DFT results

We ran GGA-PBE on a neutral Mo-on-P antisite in Mo1 Ni1 P2 (space group P63/mmc, No. 194) (32-atom supercell) and found that its mean density of states in a window of roughly ±0.4 eV centred on E_F is 0.371 states/eV per atom. We ran GGA-PBE on GaAlAsSb (space group R3m) and found that its calculated energy gap is 0.5 eV. When a free-standing 2D crystal of S2 Sb2 Sn1 Te2 (space group R3m, No. 160) (2-layer) is calculated with HSE (remark: doubtful: the step to a band edge, which was taken from another method's bands, may not hold here), the calculated E_g (direct) is 0.280 eV. We ran GGA-PBE on the (101) surface plane of cooperite (platinous sulfide) (film thickness 9.0 Å) (remark: doubtful: it includes the strain energy of another functional's geometry) and found that its E_surf is 0.8 J/m^2. We ran MACE-MPA-0 (machine-learned potential) on a neutral missing Ir atom in Ir1 K4 O4 (space group I4/m, No. 87) (relative to the pure elements, supercell of 36 atoms) and found that its defect formation energy is 5.3 eV. We ran DFT-LDA on the (010) surface plane of orthorhombic iron tetraboride (film thickness 13.2 Å) and found that its E_vac − E_F is 5.9 eV. We ran GGA-PBE on a N-for-S substitution in O2 S1 Te1 Zr2 (space group P21, No. 4) (1 out of 4) (remark: doubtful) and found that its net magnetic moment of the simulation cell (spin only) is 0.349 Bohr magnetons and its largest atomic spin magnetic moment is 0.067 Bohr magnetons. We ran DFT-LDA on a sheet of SbScSe2Te (space group R3m) (3 layers) (remark: doubtful) and found that its E_vac − E_F is 3.9 eV. When Nb1 O4 Ti1 (space group I-4m2, No. 119) is calculated with GGA-PBE, the lattice parameter a is 3.928 angstrom, the c-axis length is 9.778 angstrom, the ρ_calc is 4.508 g/cm^3, the mean nearest-neighbour distance is 2.007 angstrom and the min. internuclear distance is 2.006 angstrom. When ordered GaP0.5Sb0.5 (space group R3m, No. 160) is calculated with GGA-PBE, the E_form is -0.2 eV atom⁻¹. We ran DFT-LDA on a neutral As vacancy in Ga3AlP3As (space group R3m) (32-atom cell, from the pure elements) (remark: doubtful: it includes the strain energy of another functional's geometry) and found that its defect formation energy is 3.6 eV. When the (100) surface of InGaAlSb3 (space group Imm2) (6.7 Å film) is calculated with GGA-PBEsol, the mean nearest-neighbour distance is 2.692 angstrom, the slab thickness d between the centres of the outermost atoms is 5.108 angstrom and the min. internuclear distance is 2.648 angstrom. When ordered Al0.25Ga0.75Sb (space group P-43m, No. 215) is calculated with SevenNet-l3i5 (machine-learned potential), the mean atomic volume is 30 Å³/atom. When the (10-10) surface plane of Cd1 Pb1 S2 (space group R-3m, No. 166) (film thickness 4.6 Å) is calculated with PBE0@PBE, the calculated E_g (direct) is 3.282 eV. When the (001) surface of rock-salt TiN (space group Fm-3m) (4.2 Å film) is calculated with MACE-MPA-0 (machine-learned potential), the E_surf is 1.4 J/m^2. When the (110) surface of InLiO (space group P4/mmm) (8.6 Å film) is calculated with GGA-PBE, the E_vac − E_F is 3.9 eV.